Simulation summary

Crystal & Case & Theory & Energy change of the cation on relaxation from the neutral geometry [eV] \\
\hline
gaseous Mg(OiPr)2 & name: diisopropoxomagnesium & ωB97M-V//ωB97X-D3(BJ) & -0.41 \\